crystal	system	theory	remark	Mo-Br distance in the transition state (breaking bond) [Å]	magnitude of the transition state's imaginary frequency (rigid slab) [cm-1]	net Bader charge on the adsorbate in the transition state [e]	zero-point correction to the forward barrier [eV]
the reaction MoBr* → Mo* + Br* on Si-terminated Mo3Si(110) precovered with 14.8 Si per nm²	1.35 nm² cell	rev-vdW-DF2	the layer has a lower arrangement that the search missed; the surface itself rearranges; the layer rearranges into a higher form than its reference, and a lower one may exist	3.57	28	-0.54	0.00